| Compound | Symmetry | Theory | Result |
|---|---|---|---|
| FrGdMo2O8 | P2/c | r2SCAN+U | calculated least direct gap 4.04 eV; calculated band gap with spin-orbit coupling 4.02 eV |
| NiMoP2 | Pnma, orthorhombic | r²SCAN | reflectance (450 nm) 47 %; reflectance (550 nm) 51 %; reflectance (633 nm) 49 %; reflectance (650 nm) 49 % |